Formula; Space group; Case; Method; Remark; Closest Ti···B contact distance among B atoms adjacent to Ti or to its site before relaxation [Å]; Stretching constant k(Ti–B) for the nearest B among atoms neighboring Ti or its starting site [eV/Å²]; d(Ti–B) for the 2nd–3rd closest B neighboring Ti or its starting site [Å]; Spring constant for stretching between titanium and each of the 2nd through 3rd closest boron atoms adjacent to it or to its initial position [eV/Å²]; Distance r(Ti–As) to the 2 nearest As atoms adjacent to Ti or to its site before relaxation [Å]; Ti–As stretching force constant for the 2 nearest As atoms among the neighbors of Ti and of its initial site [eV/Å²]
cubic BAs; F-43m; Ti on B's site, neutral, 1 unpaired electron, Ti relaxed off the site, like an interstitial beside a vacancy; DFT-r2SCAN; rough, as its electronic state depends on the k-points; 2.19; 5.2; 2.22; 6.2; 2.41; 9.0